Density, by material and method

YPO4·2H2O (C2/c). Calculations give 3.21 g/cm³ with r²SCAN+rVV10 and 3.23 g/cm³ with HSE06+D3. Experiment gives 3.05 g/cm³ (weinschenkite, gypsum type, calculated from X-ray cell, pure artificial material) and 3.17 g/cm³ (weinschenkite, single crystal).

MAX-phase Hf2AlC. Calculations give 10.1 g/cm³ with GGA-PBEsol, 10.34 g/cm³ with DFT-LDA and 9.94 g/cm³ with r²SCAN. Experiment gives 9.94 g/cm³ (theoretical density from lattice parameters).

lawrencite (FeCl2) (R-3m). Calculations give 3.13 g/cm³ with r²SCAN. Experiment gives 3.16 g/cm³ (CdCl2 type, artificial material), 3.212 g/cm³ (lawrencite, X-ray), 3.22 g/cm³ (lawrencite, X-ray cell) and 3.1 g/cm³ (lawrencite).

V2CAs (P63/mmc). Calculations give 6.66 g/cm³ with r²SCAN and 6.58 g/cm³ with GGA-PBE. Measurements give 6.63 g/cm³ (theoretical density from lattice parameters).